{"compound": "Mn3TiO6", "space_group": "P1", "method": "r²SCAN+U", "volume [Å³/atom]": 10.9}
{"compound": "Ti6Ga2O", "space_group": "Fm-3m", "method": "r²SCAN", "volume [Å³/atom]": 14.7}
{"compound": "Sc3Ni8Cu", "space_group": "R3m", "method": "r²SCAN", "volume [Å³/atom]": 12.8}
{"compound": "SrLaCuTe3", "space_group": "Pnma", "method": "r²SCAN+rVV10", "volume [Å³/atom]": 31.6}
{"compound": "Co2AuSe4", "space_group": "Fd-3m", "method": "r²SCAN", "volume [Å³/atom]": 18.9}
{"compound": "Mg2Fe3Sn", "space_group": "R-3m", "method": "r²SCAN", "volume [Å³/atom]": 16.5}
{"compound": "Hf3GaN", "space_group": "Cmcm", "method": "r²SCAN", "volume [Å³/atom]": 16.3}
{"compound": "Ca2Ni4GeSi3", "space_group": "P-4m2", "method": "r²SCAN", "volume [Å³/atom]": 15.2}